Calculated properties

| compound | space group | method | remark | result |
|---|---|---|---|---|
| GaMg$_{3}$Sn$_{4}$Sr$_{2}$ | P$\bar{4}$m2 | PET-MAD-S 1.6 (machine-learned potential) | - | ΔH$_{f}$ -0.4 eV/atom |
| Cl$_{3}$FFeTl$_{2}$ | Immm | HISS | not the ground state | magnetization M 0.6 Bohr magnetons per atom |
| HfSe | P63/mmc | r2SCAN+SOC | - | DOS near E$_{F}$ (about ±0.2 eV) 0.274 states/eV per atom |
| Ga3TiSn2N2 | P3m1 | DFT (PBEsol) | - | volume 19 Å³ per atom |